PET-MAD corrected by r²SCAN, by classical dynamics at 300 K gives K2O9Ta2W (P31m) (temperature: 800) a linear thermal expansion coefficient at 300 K from molecular dynamics with a DFT-corrected potential of 6.5 ×10⁻⁶ K⁻¹.